| Formula | Symmetry | Method | Remark | Alloy formation enthalpy from the C2 parent compounds Cu$_2$ZnSiS$_2$Se$_2$ and Cu$_2$CdSiS$_2$Se$_2$ [meV atom⁻¹] |
|---|---|---|---|---|
| Cu$_4$ZnCdSi$_2$S$_4$Se$_4$ | P1 | AM05 | doubtful: it includes the strain energy of another functional's geometry | 4.404 |